ZrScFePd (No. 139) by DFT-PBEsol -> mean atomic volume 16.3 Å3/atom
KBiTe2 (No. 166) by DFT-PBEsol -> mean atomic volume 35.9 Å3/atom
HfZr3Au2 (No. 99) by DFT-PBEsol -> mean atomic volume 20.3 Å3/atom
VIrGe (No. 216) by DFT-r2SCAN -> mean atomic volume 16.3 Å3/atom